Computed values

Formula & Space group & System & Functional & Remark & Result & expt. \\
\hline
ordered Mg$_{0.5}$Cd$_{0.5}$Se & Pna2$_{1}$ & - & r2SCAN+rVV10 & - & density 4.50 g cm⁻³; signed distance to the hull of all other phases (positive above) 11 meV per atom; cohesive energy (E$_{coh}$) 3.23 eV atom⁻¹ & - \\
TaNiB & Cmcm & - & r2SCAN, from the optical spectrum & - & intraband plasma energy ħω_p 3.63 eV & - \\
(311)-oriented BiScO$_{4}$ surface & Cmmm & - & DFT (r2SCAN) & - & surface energy γ 0.9 J/m^2 & - \\
rhombohedral Al4C3 & R-3m & - & the Bethe-Salpeter equation for an X-ray absorption spectrum (on r2SCAN's bands) & at one of C's 2 sites & X-ray absorption cross section at the first maximum of the carbon K edge from the Bethe–Salpeter equation 2.20 Mb & - \\
(0001)-oriented 1T-CoTe$_{2}$ surface & - & no spin & r2SCAN+rVV10 & - & surface energy γ 0.3 J/m^2 & - \\
Bi$_{2}$In$_{2}$Se$_{5}$ & R3m & - & r2SCAN+rVV10 & - & B$_{0}$ 31 GPa & - \\
LiNi$_{2}$H$_{3}$P$_{4}$O$_{14}$ & Cc & - & r2SCAN+U & - & cell volume per atom 11 A^3/atom & - \\
chalcopyrite CuAlTe$_{2}$ & - & temperature: 300 & DFT (PBEsol) & - & κ$_{L}$ along the c axis at 300 K from the phonon BTE with PBEsol 11.64 W m-1 K-1 & thermal conductivity = 0.0325 W/(cm K) (chalcopyrite) \\